| formula | space group | case | method | remark | hole conductivity effective mass (directional harmonic mean) [m0] |
|---|---|---|---|---|---|
| BrClK6O2 | Cmmm | - | TASK | - | 1.888 |
| Ba2Cu2ZnO2S2 | I4/mmm | - | HLE17 | - | 1.016 |
| C10H6B2F4N4 | C2/m | - | HISS | doubtful | 2.216 |
| AgAsS4Sr | I-4 | - | MVS | doubtful | 5.022 |
| Fe2N3NaSr2 | Cc | - | r2SCAN | doubtful | 1.220 |
| Cs2CdSnTeSe3 | Cm | on the lattice of Cs2ZnSnTeSe3 | optB88-vdW | - | 0.591 |
| C8H8I4 | P21/c | +3% uniaxial strain along [010] | r2SCAN+D3(BJ) | - | 1.384 |
| RbCrS2O8 | P-3 | +1.2% shear strain between [0001] and [1-100] | PBEsol | doubtful | 8.394 |